Calculations on migration of the B atom from a deeper site toward the Si-terminated (111) surface of CoSi$_{2}$ (2.0 B atoms/nm², from its most stable site up to 2.58 Å deep to that on the surface) with RPBE + harmonic transition-state theory on rescaled rev-vdW-DF2 geometries and vibrations (remark: not checked against measurements; the thin clean slab is slightly more stable with its upper planes slid; metastable, as a structure with a displaced host atom lies over 1 eV lower) yield a log10 of the rate constant in s⁻¹ (200 °C) of 9.4, a log10 of the rate constant in s⁻¹ (300 °C) of 10.0 and a log10 of the rate constant in s⁻¹ (400 °C) of 10.5. Calculations on CF3COOH adsorbed on Ru(0001), with a full layer of H in fcc hollows (coverage 0.99 per nm², intact) with r²SCAN+rVV10 (remark: at best metastable, as a reacted form is lower in r2SCAN+rVV10) yield a shortest nonbonded distance from adsorbate O to surface Ru of 3.45 Å, a largest change in C-F bond length on adsorption of 0.004 Å, a largest change in C-O bond length on adsorption of 0.003 Å and a largest change in O-H bond length on adsorption of 0.002 Å.